DFT results

BiSbTe3 [P2/m, No. 10], La incorporated on the Sb sublattice (La_Sb), alloy with an ordered atomic arrangement
functional: HSE06
remark: this method missed its lab check
only stable charge: 0.00 e